Simulation summary

AuNi2Y5 in I4/mcm / r2SCAN / Ni-site V_zz -4.02 ×10²¹ V/m² / Ni quadrupolar asymmetry parameter η_Q 0.34 / size of the Ni NMR quadrupolar coupling C_Q 15.7 MHz / Ni NQR frequency ν_NQR (highest line) 8.01 MHz
BiCl6CsIn2 in R3 / r2SCAN+rVV10 / electron density-of-states effective mass 1.7 m_0 / effective DOS N_c (T = 300 K) 5.5e+19 cm^-3 / gap to the next-higher conduction band 0.63 eV / hole effective mass 4.6 m_0 / hole density-of-states effective mass 6.8 m_0 / effective density of states in the valence band at 300 K 4.5e+20 cm^-3
SnY2Zn5 in Cmcm, 119Sn nuclear gamma resonance (NGR) spectrum / r2SCAN / Sn isomer shift δ (vs. CaSnO3 or SnO2) 1.70 mm/s / ΔE_Q(Sn) 0.39 mm/s / Sn-site V_zz -4.73 ×10²¹ V/m² / Sn quadrupolar asymmetry parameter η_Q 0.21
IrLa2SrY in P4/mmm / r2SCAN / n(La 5d) per atom summed over filled states 2.3 / occupied La 5d band centre relative to E_F -1.76 eV / n(La 4f) per atom summed over filled states 0.2 / occupied La 4f band centre relative to E_F -1.96 eV / n(Y 4d) per atom summed over filled states 1.8 / occupied Y 4d band centre relative to E_F -1.64 eV
CoLu2O14S2Te2 in P-1 / r2SCAN+U / Lu-site V_zz -12.7 ×10²¹ V/m² / Lu quadrupolar asymmetry parameter η_Q 0.50 / size of the Lu NMR quadrupolar coupling C_Q 1073 MHz / Lu NQR frequency ν_NQR (highest line) 224 MHz / Co-site V_zz 10.5 ×10²¹ V/m² / Co quadrupolar asymmetry parameter η_Q 0.41
FeC6N6H4 in P21/c / r2SCAN+rVV10 / n(Fe 3d) per atom summed over filled states 6.8 / occupied Fe 3d band center relative to the valence band maximum -1.58 eV / n(C 2p) per atom summed over filled states 2.4 / occupied C 2p band center relative to the valence band maximum -4.00 eV / n(N 2p) per atom summed over filled states 3.8 / occupied N 2p band center relative to the valence band maximum -4.31 eV
Y2Zn3 in Fdd2 / r2SCAN / plasma energy 2.58 eV / rms Fermi velocity ⟨v_F²⟩^(1/2) 2.46 ×10⁵ m/s / product of electrical resistivity ρ and carrier mean free path λ 20.4 ×10⁻¹⁶ Ω m² / smallest principal plasma frequency 2.25 eV / maximum plasma frequency 2.87 eV / ρλ product along the best axis 17.3 ×10⁻¹⁶ Ω m²
CoPt3Si4Y2 in P-4m2 / r2SCAN (remark: metallic, and in good metals electrons carry most of the heat) / B/G 2.51 / longitudinal sound velocity 5.12 km s⁻¹ / shear wave velocity 2.61 km s⁻¹ / average sound velocity 2.92 km s⁻¹ / θ_D 341 K / minimum lattice contribution to the thermal conductivity 0.88 W m-1 K-1
YAgIn5 in P4/mmm / r2SCAN / abs. cross section per particle volume (small sphere in water, 400–700 nm) 13 μm²/μm³ / abs. cross section per particle volume (small sphere in water, 700–1350 nm) 3.4 μm²/μm³
GaNi14W in P4/mmm / r2SCAN / formation energy -0.1 eV per atom
Pb2HgCl4 in C2/m / r2SCAN+rVV10 shifted to the HSE06 gap / refractive index at 589 nm for light polarized along b 2.14 / refractive index at 11° from [001] at a wavelength of 589 nm 2.16 / index of refraction at 35° to the a-axis for a wavelength of 589 nm 2.59
Cs2O12P4Sr in I-4 / r2SCAN / mean atoms-in-molecules (AIM) basin volume for Cs 33.0 Å³ / mean atoms-in-molecules (AIM) basin volume for Sr 17.4 Å³ / mean atoms-in-molecules (AIM) basin volume for P 3.0 Å³ / mean atoms-in-molecules (AIM) basin volume for O 17.0 Å³